Q: What does EAM (force field) give for Pt(001) surface (d_slab = 9.8 Å)?
A: The surface energy γ is 1.7 J m-2.
Experimentally, Pt (Fm-3m) has a mean surface energy of 2.28 J/m² (solid at melting point).

Q: What does r2SCAN meta-GGA give for the (010) surface of Ni4GeSi [Pmn21] (15.0 Å film) (remark: doubtful: it includes the strain energy of another functional's geometry)?
A: The surface energy γ is 2.0 J m-2.